DFT results

O vacancy near the o-Hf0.5Zr0.5O2(100)/a-SiO2 interface, 4.4 Å deep in the a-SiO2 layer measured from interface 1, bonded to 2 Si by hybrid DFT (HSE06) (remark: one site in one model; a metastable level; not converged with the cell's size; this method missed its lab check; includes rebonding) → vertical level above valence band of orthorhombic Hf0.5Zr0.5O2 (charge +1 to +2) 1.70 eV, E_relax after vertical transition (+1 → +2) 2.50 eV, ΔQ (+2/+1) 10.1 amu^½ Å